DFT results

Q: What does r2SCAN+rVV10 give for Fe2H3P3O9 (#176) (remark: not the ground state)?
A: The largest single-site spin moment (m_max) is 3.928 μ_B.

Task: estimate the SevenNet-l3i5 (machine-learned potential) result for TiPbSr2O6 (#99).
Answer: Voigt–Reuss–Hill shear modulus 29.35 GPa, isotropic Young's modulus in the Voigt–Reuss–Hill (VRH) scheme 75.25 GPa, second-order elastic constant C11 152.5 GPa, second-order elastic constant C12 75.16 GPa, second-order elastic constant C13 52.21 GPa and second-order elastic constant C33 39.86 GPa

Q: What does optB88-vdW give for Y2GeSnO7 (#8)?
A: The CBM effective mass is 0.46 m0.

Q: What does SCAN give for Zn4Mg3O7 (#160) (43% unlike-species pairs, R3m ordering) (remark: doubtful: it includes the strain energy of another functional's geometry)?
A: The relative energy taking the R3m atomic ordering with 29% unlike-species pairs as zero is -3.050 meV per atom.